Formula  Symmetry  System  measured  Theory  Remark  Result
Ca₄HfPtO₈  P2/m  (010) biaxial strain, ε = -1.5%  -  HSE06  -  energy at which optical absorption first reaches 10 per micrometre 4.837 eV; 589 nm reflectivity 11.94 %; refractive index n (λ = 589 nm) 2.056; optical constant k at λ = 589 nm 0.000; refractive index n (λ = 193 nm) 2.192; optical constant k at λ = 193 nm 0.833
CrNi₆Sb  P4/mmm  -1.6% [110] uniaxial strain  -  PBEsol  -  density of states within about 0.2 eV of the Fermi energy 0.989 states/eV per atom; near-E_F spin polarization 50.38 %; max. atomic spin moment m_s 1.919 μB; strain energy E_s 2.403 meV/atom; stress along the uniaxial loading direction (positive for tension) -4.366 GPa
Ca₂ScAg₄Ge₃  P-4m2  -  -  LDA  doubtful: it includes the strain energy of another functional's geometry  enthalpy of formation -0.38 eV/atom
KNa₅As₂  Immm  -  -  LDA  -  lowest q = 0 optical phonon frequency ν_opt (minus sign if imaginary) 53.75 cm^-1
PbSnS₃  Cmcm  -  -  AM05  doubtful: it includes the strain energy of another functional's geometry  enthalpy of formation -0.38 eV/atom
FeSi  P6₃/mmc  starting model isostructural with NiAs  FeSi (phase not stated): saturation moment per atom 0.1 μB (5 K, disordered alloy, per Fe atom, magnetisation measurements)  HSE06  doubtful  net magnetization 1.01 μ_B/atom
C₂₈H₃₀O₂S₂  P-1  -  -  DD-RSH-CAM  -  calculated E_gap 2.63 eV
MgAu₂GeSe₄  I-42m  -  -  N12  without LO-TO splitting  top zone-centre optical mode 268 cm^-1
C3Te8  P-1  -  -  r2SCAN+D3(BJ)  -  cell volume per atom 29.5 Å3/atom
Pt₂Ni₃Si₄  P3m1  -  -  r2SCAN+rVV10  -  density of states within about 0.2 eV of the Fermi energy 0.446 states/eV per atom
Ru₇Ni  Fm-3m  -  -  LDA  -  cell volume per atom 12.9 Å3/atom
Ag₂CdGeSeTe₃  Aem2  Cm ordered phase, 42% dissimilar pairs  -  PBEsol  -  calculated E_gap 0.00 eV
IrCo2  Fd-3m  -  -  PBEsol  without LO-TO splitting  top zone-centre optical mode 419 cm^-1
MoNi5Al4  P4/mmm  +1% biaxial strain in the (001) plane  -  MVS  -  density of states within about 0.2 eV of the Fermi energy 0.617 states/eV per atom
CdAc₂O₄  I4/mmm  -  -  SevenNet-0 (machine-learned potential)  -  cell volume per atom 17.1 Å3/atom
PtCo₄Ni₃  Pmm2  (010) biaxial strain, ε = +1%  -  PBEsol  -  net magnetization 1.13 μ_B/atom
BaCaAu₂As₂  P-3m1  -  -  r²SCAN  -  enthalpy of formation -1.05 eV/atom
Rh5RuAl6  Cmmm  -  -  HSE06  -  enthalpy of formation -1.33 eV/atom
SrSc₂HfO₆  R-3  -  -  LDA  doubtful: it includes the strain energy of another functional's geometry  enthalpy of formation -3.69 eV/atom
MgZnLa₂Ge₂  Immm  -  -  PBEsol  without LO-TO splitting  top zone-centre optical mode 257 cm^-1
Ag₃TeSe₄  Cmmm  -1% [001] uniaxial strain  -  PET-OMat-S (machine-learned potential)  doubtful: the cells may differ in a second way, such as a distortion that only some of them made, so their differences needn't come from the stated change  strain energy E_s -4.887 meV/atom; stress along the uniaxial loading direction (positive for tension) 0.172 GPa
Sr3MgFe2O9  P-3m1  -4.5% biaxial strain in the (0001) plane, other dimensions held  -  PBEsol  doubtful  average electron effective mass 2.03 m0
MoPt₃Se₈  C2/m  -  -  BEEF-vdW  -  density of states within about 0.4 eV of the Fermi energy 0.390 states/eV per atom
C₆N₆O₃  P2₁/c  at 6 GPa  -  TASK  -  calculated E_gap 3.96 eV